DFT results

1. La2PtPd3Al4 in P-4m2, Si_Al center (site 2 of 3), on 1 of 16 sublattice sites: r2SCAN+rVV10 substitution energy -0.14 eV
2. MgPb2Sn2S5 in R3m, As_S center (site 3 of 5), on 1 of 15 sublattice sites: r²SCAN substitution energy 1.62 eV
3. W3CrB4 in P1, Se substituting for B (site 4 of 4), 1 in 16: r²SCAN substitution energy 5.16 eV
4. chalcopyrite MgSiP2, Ru_Mg center, on 1 of 10 sublattice sites: r²SCAN substitution energy 2.35 eV
5. Ta3WCo8 in P3m1, Hf_Ta center (next to 12 Co, 1 Ta and 3 W), on 1 of 9 sublattice sites: SG4 (remark: doubtful: it includes the strain energy of another functional's geometry) substitution energy -0.19 eV
6. HgZn3Se4 in P3m1, Li_Hg center, on 1 of 4 sublattice sites: r²SCAN substitution energy -1.47 eV
7. La2Au4Al3Si in P-4m2, Zn_Au center (site 1 of 3), on 1 of 16 sublattice sites: PET-OMat-S (machine-learned potential) substitution energy 0.70 eV
8. infinite-layer SrCuO2 in P4/mmm, Pb_Sr center, on 1 of 8 sublattice sites: r²SCAN substitution energy 4.36 eV
9. 15R-ZnS in R3m, Te_S center (site 1 of 5), on 1 of 15 sublattice sites: PBEsol substitution energy 1.28 eV
10. ScAgZn2 in Fm-3m, La_Sc center, on 1 of 8 sublattice sites: MACE-MPA-0 (machine-learned potential) substitution energy 0.39 eV
11. monazite-type LaVO4, P_O center (site 2 of 4), on 1 of 16 sublattice sites: OFR2 (remark: doubtful: it includes the strain energy of another functional's geometry) substitution energy 6.25 eV
12. TaMoN in P4/nmm, In substituting for Mo, 1 in 8: r2SCAN-L (remark: doubtful: it includes the strain energy of another functional's geometry) substitution energy 2.45 eV
13. TiSiC2 in P3m1, Al substituting for Si, 1 in 9: PET-OMat-S (machine-learned potential) substitution energy 0.58 eV
14. Y3PtGa3 in P-1, Ge substituting for Ga (next to 1 Ga and 3 Pt), 1 in 12: HSE06 substitution energy -0.28 eV
15. La3NiIn5 in P31m, Sn_In center (9-fold site), on 1 of 15 sublattice sites: SG4 (remark: doubtful: it includes the strain energy of another functional's geometry) substitution energy -0.62 eV
16. Cu2InAlS3Se in P1, Hg_Cu center (site 1 of 2), on 1 of 8 sublattice sites: r²SCAN substitution energy 1.79 eV
17. C40 TaSi2, Re_Ta center, on 1 of 18 sublattice sites: vdW-DF-cx (remark: doubtful: it includes the strain energy of another functional's geometry) substitution energy 0.78 eV
18. In3GaAl4P8 in P3m1, Ge_Al center (site 2 of 4), on 1 of 12 sublattice sites: optB88-vdW (remark: doubtful: it includes the strain energy of another functional's geometry) substitution energy 2.04 eV
19. Pd9CuBi2 in P4/mmm, Pb substituting for Bi, 1 in 4: r2SCAN+SOC substitution energy -0.23 eV
20. AuSb2S2 in P-1, Ni_Au center, on 1 of 6 sublattice sites: HSE06 (remark: doubtful: it includes the strain energy of another functional's geometry) substitution energy -0.45 eV
21. GaAl5N3P3 in P3m1, Te_P center (next to 4 Al), on 1 of 12 sublattice sites: r2SCAN+D3(BJ) (remark: doubtful) substitution energy 2.10 eV
22. BaMg2P2 in I4/mmm, Si_P center, on 1 of 18 sublattice sites: HSE06 (remark: doubtful: it includes the strain energy of another functional's geometry) substitution energy 2.66 eV
23. Ti2Ir6B in Fm-3m, Nb_Ti center, on 1 of 8 sublattice sites: revTPSS (remark: doubtful: it includes the strain energy of another functional's geometry) substitution energy 0.92 eV
24. Ti5Mo3N4 in Pmm2, W_Mo center (site 1 of 3), on 1 of 6 sublattice sites: HSE06 substitution energy 0.25 eV
25. BaCaMg in I4mm, Zn_Mg center, on 1 of 9 sublattice sites: r2SCAN+SOC (remark: doubtful: it includes the strain energy of another functional's geometry) substitution energy -0.21 eV
26. ZrTiTe4 in P2/m, Sn_Te center (next to 1 Ti and 2 Zr), on 1 of 16 sublattice sites: LDA (remark: doubtful: it includes the strain energy of another functional's geometry) substitution energy 1.58 eV
27. SnGe5Se5Te in P3m1, In substituting for Sn, 1 in 4: HSE06 substitution energy 0.08 eV
28. Mg2Sc2Ir4B in I4/mmm, Al_Mg center, on 1 of 8 sublattice sites: HSE06 substitution energy -0.87 eV
29. L12 TiAl3, Zr_Ti center, on 1 of 8 sublattice sites: optPBE-vdW substitution energy -0.26 eV
30. Cs2LaLuS4 in P-3m1, Sr_La center, on 1 of 4 sublattice sites: r²SCAN substitution energy 2.78 eV
31. Mg3BN3 in P4/mmm, P_B center, on 1 of 8 sublattice sites: r²SCAN substitution energy 2.24 eV
32. Ti2Ge in P31m, Si_Ge center (site 1 of 2), on 1 of 9 sublattice sites: r²SCAN substitution energy -0.28 eV